With r2SCAN, we obtain for an O atom (bonded to 1 In and 2 Ga; 2.95 Å from the defect) at interstitial H (charge -1; as H on metal; nearest metals Ga at 1.6 Å, Zn at 2.1 Å, Ga at 3.2 Å, Zn at 3.4 Å and In at 3.7 Å) in a-InGaZnO4 at a low density of 4.75 g/cm³ (remark: such values missed their lab check; a learned potential made the glass; usually not the lowest form at this charge) a quadrupole coupling C_Q of ¹⁷O of 4.86 MHz and a field-gradient asymmetry η of 0.43.